First-principles data

bare Si(100), with buckled dimers (p(2×2)) versus amorphous Si2N2O with 1.7 NH2, 3.4 OH and 3.4 NH per nm², initial uptake of SiH4 with no inhibitor, 10 Pa precursor partial pressure | transition-state theory on rev-vdW-DF2//r2SCAN+rVV10 (no better than guessing on published processes) (remark: this method missed its lab check on sticking probabilities; first steps on ideal surfaces, not a film's selectivity; one patch of a glass that a learned potential made; the slab has a lower form; this approach missed its lab check on selectivity) | log10 of the uptake rate on bare Si over that on Si2N2O (400 °C): 8.3 | log10 of the uptake rate on bare Si over that on Si2N2O (500 °C): 6.9